Within r2SCAN, Te1 Y5 in P4/mmm (remark: metallic, and in good metals electrons carry most of the heat) is found to have a K/G of 1.72, a longitudinal wave velocity of 4.07 km/s, a transverse sound velocity of 2.33 km/s, a mean sound speed of 2.59 km/s, a T<sub>Debye</sub> of 245 K and a κ<sub>L</sub>,min of 0.49 W m-1 K-1. Within r2SCAN, Al3 Ho2 Si2 in C2/m (remark: metallic, and in good metals electrons carry most of the heat) is found to have a K/G of 1.30, a longitudinal wave velocity of 5.70 km/s, a transverse sound velocity of 3.51 km/s, a mean sound speed of 3.87 km/s, a T<sub>Debye</sub> of 435 K and a κ<sub>L</sub>,min of 1.0 W m-1 K-1. Within r2SCAN+rVV10, In4 Mg1 Te8 Y3 in R-3m is found to have a D(E<sub>F</sub>) of 0.21 per eV per atom. Within r2SCAN, NiPtZnIn in F-43m is found to have a wavelength at the reflectance minimum of 640 nm and a R at the reflectance dip of 43 %. Cl8 K1 Rb2 U1 in P2/m was studied in HSE06, where its theoretical direct band gap equals 2.11 eV. Within r2SCAN, N6 Sc5 Zr1 in C2/m is found to have a perceptual lightness L* of 50, a CIELAB a* (+ red, − green) of -5, a CIELAB yellow-blue coordinate b* of -18 and a colour coordinate C* (CIELAB) of 18. Ba8Rh3Pd in R-3m was studied in r2SCAN+rVV10, where its average Ba Bader charge equals 0.84 e, its average Rh Bader charge equals -1.74 e and its average Pd Bader charge equals -1.51 e. Within r2SCAN, Fe2 N1 P1 Sr1 in Cmcm is found to have a theoretical E<sub>gap</sub> of 0.00 eV.